DFT results

1. Fe3CoNi6 (0 1 0) in P2_1/m, monoclinic, film thickness 6.0 Å: HSE06 magnetic moment per atom 1.63 μB/atom
2. CaZn2GaAl in Imm2, orthorhombic: PBEsol (remark: without LO-TO splitting) ω_max(Γ) 259 cm^-1
3. SbSeCl in R-3m, sheet, 5 layers: HSE06+D3 (remark: doubtful) electron affinity (EA) 5.25 eV
4. Bi2In3SbTe9, nanosheet: TASK (remark: doubtful) electron affinity (EA) 4.71 eV
5. KIrS2 in R-3m, rhombohedral: MACE-MPA-0 (machine-learned potential) elastic constant C44 26.31 GPa, ν_H 0.271, longitudinal sound velocity v_l (polycrystalline) 4.386 km/s, shear sound speed (polycrystalline) 2.457 km/s, Θ_D (elastic) 296.2 K
6. 6H-BaFeO3 in P63/mmc, La substituting for Ba (site 2 of 2), 1 in 6: r2SCAN electronic density of states near the Fermi level (within about 0.4 eV) 0.261 states/eV per atom, spin polarization ratio near the Fermi energy -93.20 %, total spin moment m_s of the cell 19 μB, maximum local spin moment 3.774 μB
7. In2Ga5Sb7 in Cm, monoclinic, silicon dopant on an antimony site (site 3 of 7), on 1 of 21 sublattice sites: TM (remark: doubtful: it includes the strain energy of another functional's geometry) energy of substitution 0.65 eV
8. Ba3LaAg4 in P4/mmm: MACE-MPA-0 (machine-learned potential) atomic volume 33.3 Å³ per atom